Calculated properties

formula, space group, functional, result, experiment
orthorhombic ZnGaSnSb3, C222_1, r2SCAN+rVV10, density ρ 5.68 g/cc; E_hull (compound itself excluded from the hull) 3 meV atom⁻¹; crystal binding energy relative to isolated atoms 2.88 eV/atom, -
monoclinic CsGaS3, P2_1/c, r²SCAN, density ρ 3.32 g/cc; E_hull (compound itself excluded from the hull) 7 meV atom⁻¹; crystal binding energy relative to isolated atoms 3.48 eV/atom, -
1T-GeI2, -, rev-vdW-DF2, density ρ 5.06 g/cc; E_hull (compound itself excluded from the hull) -135 meV atom⁻¹, -
Ag2InGaO4, P-3m1, r2SCAN+rVV10, density ρ 7.32 g/cc; E_hull (compound itself excluded from the hull) 48 meV atom⁻¹; crystal binding energy relative to isolated atoms 4.25 eV/atom, -
orthorhombic Sr3Ni6Sb4P2, Immm, r²SCAN, density ρ 6.68 g/cc; E_hull (compound itself excluded from the hull) 63 meV atom⁻¹; crystal binding energy relative to isolated atoms 4.01 eV/atom; DOS at the Fermi level 0.63 per eV per atom, -
orthorhombic Pd2S, Pnma, r²SCAN, density ρ 8.47 g/cc; E_hull (compound itself excluded from the hull) 190 meV atom⁻¹; crystal binding energy relative to isolated atoms 3.87 eV/atom; DOS at the Fermi level 0.46 per eV per atom, -
orthorhombic Li2HfSe2S, Immm, r2SCAN+rVV10, density ρ 5.55 g/cc; E_hull (compound itself excluded from the hull) 32 meV atom⁻¹; crystal binding energy relative to isolated atoms 4.64 eV/atom, -
monoclinic Fe6Ga, C2/m, r²SCAN, density ρ 8.04 g/cc; E_hull (compound itself excluded from the hull) 3 meV atom⁻¹; crystal binding energy relative to isolated atoms 4.48 eV/atom; DOS at the Fermi level 0.51 per eV per atom, -
L21 Fe2CrAl, -, r²SCAN, density ρ 6.57 g/cc; E_hull (compound itself excluded from the hull) 178 meV atom⁻¹; crystal binding energy relative to isolated atoms 4.10 eV/atom; DOS at the Fermi level 0.60 per eV per atom, -
monoclinic Ag2CdSiTe3Se, Cm, r2SCAN+rVV10, density ρ 5.77 g/cc; E_hull (compound itself excluded from the hull) 41 meV atom⁻¹; crystal binding energy relative to isolated atoms 3.07 eV/atom, -
rhombohedral Eu7Er8TiTe16, R-3m, r2SCAN+rVV10, density ρ 7.77 g/cc; E_hull (compound itself excluded from the hull) 48 meV atom⁻¹; DOS at the Fermi level 0.42 per eV per atom, -
AlOI, Pca21, r2SCAN+rVV10, density ρ 4.16 g/cc; E_hull (compound itself excluded from the hull) 82 meV atom⁻¹; crystal binding energy relative to isolated atoms 4.79 eV/atom, -
hexagonal Cu4SnGe, P-6m2, r²SCAN, density ρ 8.49 g/cc; E_hull (compound itself excluded from the hull) 214 meV atom⁻¹; crystal binding energy relative to isolated atoms 3.57 eV/atom; DOS at the Fermi level 0.29 per eV per atom, -
monoclinic W23Rh48Si, Pm, PBEsol, density ρ 15.09 g/cc; E_hull (compound itself excluded from the hull) 16 meV atom⁻¹; DOS at the Fermi level 0.43 per eV per atom, -
orthorhombic Y3VO6, Cmc2_1, r2SCAN+U, density ρ 5.13 g/cc; E_hull (compound itself excluded from the hull) 70 meV atom⁻¹, -
L10 CuAu, -, r²SCAN, density ρ 14.89 g/cc; E_hull (compound itself excluded from the hull) -7 meV atom⁻¹; crystal binding energy relative to isolated atoms 3.71 eV/atom; DOS at the Fermi level 0.28 per eV per atom, "CuAu (tetra-auricupride, P4/mmm): density = 15.03 g/cm³"